DFT results

crystal; symmetry; case; theory; remark; result
6-cation-layer rutile (P42/mnm) TiO2(100) slab in vacuum; -; (2×2) cell, 5 H2O(ads)/54 Å² on each side; r2SCAN+rVV10; "the same calculation in HSE06 missed its lab check; some molecules are loosely bound and turn easily; sensitive to the arrangement of H; the k-mesh can miss a band edge"; mean bulk-based ionization potential (IP) of the top and bottom surfaces 6.30 eV
amorphous In-Ga-Zn oxide (In:Ga:Zn = 2:1:2); -; "In atom (bonded to 6 O; 3.94 Å from the defect) at an O vacancy holding one H (charge +1; as H on metal; the missing O was bonded to 2 Ga and 1 Zn; nearest metals Ga at 1.8 Å, Zn at 2.1 Å, Ga at 2.3 Å, Zn at 2.9 Å and In at 3.2 Å)"; HSE06 on r2SCAN geometries; "such values missed their lab check, which had only other elements; a learned potential made the glass; the sign means little, as η is near 1"; QCC C_Q for In-115 -214 MHz
an O vacancy with added F near the interface of amorphous Al2O3 on amorphous InGaZnO4; -; 0.6 Å into the amorphous Al2O3 from interface 1; DFT-r2SCAN; "one site in one model; a lower structure may be missing; not checked against measurements"; "binding energy (positive if bound) relative to interstitial F 4.2 Å into the amorphous Al2O3, Fermi level at the VBM of amorphous InGaZnO4 0.81 eV; binding energy (positive if bound) relative to interstitial F 4.2 Å into the amorphous Al2O3, Fermi level at mid-gap of amorphous InGaZnO4 0.81 eV; energy to release F to an interstitial site 4.2 Å into amorphous Al2O3, Fermi level at the CBM of amorphous InGaZnO4 0.81 eV"
GaN(0001), with three Cl for every four top Ga atoms; -; etch step *GaCl + HCl(g) → *GaCl-Cl + H (on 1 N) (HCl splitting its H-Cl bond), N site, starting N-Ga bonds (Å): 1.93, 1.94, 1.95, 1.98, cell 1.05 nm²; ωB97M-V//r2SCAN+rVV10; "not checked against measurements; a higher saddle may lie on the way; a lower path may exist; the polar slab has an unscreened field; the saddle covers only a later part of the step"; "intrinsic activation energy (relative to the adsorbed reactant) 2.25 eV; TS energy relative to separated reactants 2.06 eV; largest cumulative energy rise between any state and a later one on the reaction pathway 2.25 eV"
clean NiSi(010) (Pnma setting, b the shortest axis); -; "surface Si atom (bonded to 4 Ni and Si, and to Br of the adsorbate; 0.1 Å above the adsorbate-free surface's top heavy atom) beside reacted HBr (split into Br (on Si) and H (on Si)), 0.89 nm⁻² coverage"; PBEsol ΔSCF on r2SCAN+rVV10 geometries; "its lab check passed, but had no case like this; the thin slab distorts; the surface is metastable, as it has a lower form; other products may be lower"; "silicon 2p3/2 electron binding energy below the Fermi level after calibration against a single experimental peak 99.93 eV; Si 2p3/2 relative binding energy (substrate line set to zero) 0.17 eV"
TiCl3* dissociation into TiCl2* and Cl* on Si-terminated C54 TiSi2(111) with 13.2 Si adatoms per nm²; -; 1.36 nm² surface supercell; RPBE//rev-vdW-DF2; "the search may have missed a lower arrangement of the layer; the clean surface's value is doubtful"; ΔE_a,app (covered − clean), with gas-phase reference states 0.52 eV
an isolated pair of neutral Ca and In atoms; -; lowest electronic state found; scalar-relativistic r2SCAN; -; "ΔE from the lowest to the next-lowest electronic configuration found at R = 1 Å 0.53 eV; ΔE from the lowest to the next-lowest electronic configuration found at R = 1.1 Å 0.35 eV; ΔE from the lowest to the next-lowest electronic configuration found at R = 1.2 Å 0.11 eV; ΔE from the lowest to the next-lowest electronic configuration found at R = 1.3 Å 0.04 eV; ΔE from the lowest to the next-lowest electronic configuration found at R = 1.4 Å 0.06 eV; ΔE from the lowest to the next-lowest electronic configuration found at R = 1.5 Å 0.04 eV"
atomic H adsorbed on Mo(110) precovered with 1.1 PhEt per nm²; -; 1.75 nm² cell, PhEt: ethylbenzene; optB88-vdW//rev-vdW-DF2; "the same calculation in rev-vdW-DF2 missed its lab check on clean surfaces; the clean surface's cell may differ in width"; adsorption energy penalty vs. the clean surface (positive = weaker binding) 0.01 eV
aluminium oxide (Al2O3); R-3c; corundum structure, uniaxial compression along [0001], all other stress components relaxed; DFT-r2SCAN; -; "lowest elastic wave modulus when strained 20% in compression 114.3 GPa; lowest elastic wave modulus when strained 22% in compression 64.2 GPa"
Cu2O(100) with 5.6 bridging OH per nm² (a model of copper's native oxide); -; "reaction O-H* + HfCl4 → O-HfCl3* + HCl at a full inhibitor layer of acetylacetone (enol) (bound by Hacac + OH* → C5H7O2* + H2O; 2.8 per nm²), 1.43 nm² cell, gas at 10 Pa"; transition-state theory on HSE06-D3(BJ)//r2SCAN+rVV10; "not checked against measurements; with estimated vibrations"; "Arrhenius activation energy for reaction from the adsorbed state (250 °C) 0.88 eV; log10(k/s⁻¹) from the adsorbed state at 250 °C 3.5; log10 k_r (reverse reaction, k_r in s⁻¹) at 250 °C 11.8; log10 of the fraction of impinging molecules that react at 250 °C -9.9"
a-HfSiO4; -; reaction Hf-O + H2 → Hf-H + H-O of one molecule with one Hf-O bond, for one 2.07 Å bond chosen as representative, with 6 O around the Hf under attack and 1 Si plus 2 Hf around the leaving O, at 100° and 141° to the bond; r2SCAN+rVV10; "a learned potential made the glass; rough, as the saddle's unstable mode wasn't resolved; the attacked bond doesn't fully break"; ZPE of the transition state minus that of the free gas and the empty glass 0.22 eV
hydroxylated m-HfO2(-111) with terminal and bridging OH coverages of 2.3 and 2.3 nm⁻²; -; Si atom (bonded to H and 3 N) of intact adsorbed SiH(NMe2)3, 0.76 nm⁻² coverage; r2SCAN+rVV10; -; "bonded Si–H distance 1.49 Å; d_min(Si–N) 1.71 Å; maximum Si–N bond length 1.82 Å; perpendicular height above the outermost heavy atom of the adsorbate-free substrate 2.1 Å"
In-Ga-Zn oxide (amorphous, 1:1:2 metal atomic ratio); -; "O atom (bonded to 2 In, 1 Ga and 1 Zn; 3.45 Å from the defect) at an O vacancy (charge 0; the missing O was bonded to 2 In and 2 Zn; nearest metals Zn at 1.7 Å, In at 1.8 Å, In at 2.5 Å, Zn at 2.6 Å and Zn at 3.5 Å)"; LAK on r2SCAN geometries; "such values missed their lab check; a learned potential made the glass"; C_Q(¹⁷O) -1.89 MHz
vacancy-compensated Y-doped HfO2 (monoclinic, P21/c) with 18.8% Y on cation sites and 4.69% vacancies on O sites; -; fully relaxed, single Hf26Y6O61 SQS; r2SCAN+rVV10; -; "β angle 98.6 degrees; cell volume normalized per cation site 35.29 Å3"
amorphous SiO2 with 4.1 OH per nm²; -; reaction O-H* + Si2Cl6 → O-SiCl3* + SiHCl3, 1.45 nm² cell; ωB97M-V//r2SCAN+rVV10; "not checked against measurements; one patch of a glass that a learned potential made; the slab has a lower form"; "reaction energy from the separated reactants to the adsorbed products -2.18 eV; net reaction energy with reactants and products at infinite separation -1.51 eV; annealed-surface reaction energy, separated reactants to separated products -1.65 eV; desorption energy of the gaseous by-product 0.68 eV"
Ti(NH2)Cl2(ads) → Ti(NH2)Cl(ads) + Cl(ads) on TiN(100) with mixed N/Ti termination; -; -; RPBE//rev-vdW-DF2; this method puts whole depositions too far uphill; ΔE of reaction with adsorbates at infinite separation 0.55 eV
germanium (Ge); -; As at a substitutional site paired with P at a substitutional site, ground-state configuration in each charge state; DD-r2SCAN; the pair may not be bound; "relaxation volume ΔV_rel of the +1 charge state, Fermi energy at the valence band edge 2.3 Å3; relaxation volume for q = +1, E_F at the CBM 10.0 Å3; slope of defect formation energy vs. (001) biaxial tensile strain, charge state +1, Fermi level at VBM -14 meV/%; rate of change of the formation energy with uniaxial-stress tensile strain along [110], q = +1, Fermi energy at the valence band edge, lowest value over orientations -40 meV/%; formation energy change per unit tensile strain under [110] uniaxial stress, highest value over orientations, q = +1, E_F at the valence band maximum 26 meV/%"
an isolated pair of neutral Kr and Bi atoms; -; lowest electronic state found, positive if the Bi end is positive; scalar-relativistic r2SCAN; -; electric dipole moment at an internuclear distance of 3.75 Å -0.29 D
Ir(acac)3 adsorbed on Ir(111) precovered with 1.9 acac per nm²; -; 1.61 nm² cell, acac: acetylacetonate; rev-vdW-DF2; -; "net Bader charge of the adsorbate -0.02 e; work function shift upon adsorption 0.00 eV; highest harmonic vibrational frequency of the adsorbate 3105 cm⁻¹"
NH2/NH-terminated amorphous Si3N4 (4.3 NH2/nm², 4.3 NH/nm²); -; "reaction N-H* + HfCp(NMe2)3 → N-Hf(C5H5)(NMe2)2* + HNMe2 (HfCp(NMe2)3 = (cyclopentadienyl)tris(dimethylamido)hafnium) at a full inhibitor layer of butyltrihydroxysilane (bound by Si(nBu)(OH)3 + NH2* → SiC4H11O3* + NH3; 3.4 per nm²), less one molecule per cell,, supercell area 1.16 nm², p_gas = 10 Pa"; transition-state theory on optB88-vdW//r2SCAN+rVV10; "not checked against measurements; an unconfirmed saddle; its edge-sharing tetrahedra may be unusually reactive; one patch of a glass that a learned potential made; the reference layer relaxed to a lower form; the slab has a lower form; with estimated vibrations"; "log10(r_net / s⁻¹) per site at 150 °C, competing reactions neglected -19.8; log10(r_net / s⁻¹) per site at 250 °C, competing reactions neglected -15.1; log10(r_net / s⁻¹) per site at 350 °C, competing reactions neglected -13.3"
metallic rhodium (Rh); Fm-3m; uniaxial strain ⊥ (111), zero transverse strain; DFT-r2SCAN; run without spin, though a magnetic state lies lower at the highest stress; "dilatation at 1.2% applied strain in tension 1.2 %; dilatation at 3% applied strain in tension 3.0 %; dilatation at 6% applied strain in tension 6.0 %; dilatation at 9% applied strain in tension 9.0 %"
decomposition of adsorbed CH2CO to adsorbed CH2 and adsorbed CO on the Ni(111) surface; -; -; rev-vdW-DF2; -; "TS bond distance of the cleaving C–C bond 1.73 Å; rigid-slab imaginary frequency at the first-order saddle point, given as a positive number 407 cm⁻¹; Bader charge on the adsorbate in the transition state (net) -0.57 e; E_ZPE(TS) − E_ZPE(IS) -0.08 eV"
the reaction CH* → C* + H* on W(110); -; -; rev-vdW-DF2; -; "length of the breaking C-H bond in the transition state 1.58 Å; rigid-slab imaginary frequency at the first-order saddle point, given as a positive number 1037 cm⁻¹; Bader charge on the adsorbate in the transition state (net) -1.28 e; E_ZPE(TS) − E_ZPE(IS) -0.13 eV"
the gas-phase dissociative ionization e⁻ + MoCl(CO)3 → MoCl(CO)2⁺ + CO + 2 e⁻; -; -; B2GP-PLYP-D3(BJ)//ωB97X-D3(BJ); "not checked against measurements; a ground state's spin is unsure"; thermochemical threshold at 0 K 9.99 eV
SiMe3(OEt) adsorbed on Si(100)-(2×1), with one OH and one H on each dimer, and every OH on the same side of the row; -; coverage 0.85 per nm², intact; HSE06-D3//r2SCAN+rVV10; not checked against measurements; adsorption energy E_ads (negative = exothermic) -0.77 eV
m-phase ZrO2 (P21/c) with a titanium content of 6.25% of all cations; -; epitaxially strained to the (001) plane of the polar phase at 0% biaxial strain, in its own lowest-energy orientation, single Zr30Ti2O64 SQS; HSE06 on r2SCAN+rVV10 geometries; not checked against measurements; computed E_g (counting any defect levels) 4.74 eV
pristine Ru(0001); -; "reaction HfCp(NMe2)3 → Hf(C5H5)(NMe2)2* + NMe2* (HfCp(NMe2)3 = (cyclopentadienyl)tris(dimethylamido)hafnium) at a full inhibitor layer of butanal (bound by butanal → C4H7O* + ½ H2; 3.8 per nm²), less one molecule per cell,, 1.57 nm² surface unit cell"; optB88-vdW//r2SCAN+rVV10; "not checked against measurements; the inhibitors move aside, over an unknown barrier"; reaction energy from the separated reactants to the adsorbed products -1.27 eV
monoclinic (P21/c) Hf0.5Zr0.5O2 with Sc on 6.25% of the cation sites and W on 3.12% of the cation sites; -; stress-free, one quasi-random Zr15Hf14Sc2WO64 cell; DFT-PBEsol; not checked against measurements; "shortest edge length of the pseudo-cubic unit cell 5.104 Å; second-longest pseudocubic lattice parameter 5.184 Å; longest edge of the pseudocubic cell 5.276 Å"
a single Pt adatom on bare wurtzite ZnO(10-10); -; unreacted with the surface; r2SCAN+rVV10; this method missed its lab check; energy required to remove the adatom from the surface to vacuum as a free atom 3.09 eV
the gas-phase dissociative ionization e⁻ + Rh(C5Me5)(C2H4) → Rh(C2H4)⁺ + C5Me5 + 2 e⁻; -; -; B2GP-PLYP-D3(BJ)//ωB97X-D3(BJ); not checked against measurements; thermochemical threshold at 0 K 10.87 eV
Li2PtGa; F-43m; -; DFT-r2SCAN; not checked against measurements; "total EPC strength λ 0.433; transport e-ph coupling strength λ_tr 0.442; ω_log 13.1 meV"
amorphous InGaZnO4 with 6.9 OH per nm²; -; "reaction HfCl4 → HfCl3* + Cl* at a full inhibitor layer of (dimethylamino)trimethylsilane (bound by SiMe3(NMe2) + H* → SiC3H9* + C2H7N; 3.4 per nm²), 1.16 nm² cell, gas at 10 Pa"; transition-state theory on r2SCAN+rVV10; "not checked against measurements; from a constrained structure, not a true saddle; one patch of a glass that a learned potential made; the product can fall back, so it assumes a further step that takes 1 s; the slab has a lower form; with estimated vibrations"; "log10(r_net / s⁻¹) per site at 150 °C, competing reactions neglected -23.2; log10(r_net / s⁻¹) per site at 250 °C, competing reactions neglected -21.5; log10(r_net / s⁻¹) per site at 350 °C, competing reactions neglected -20.3"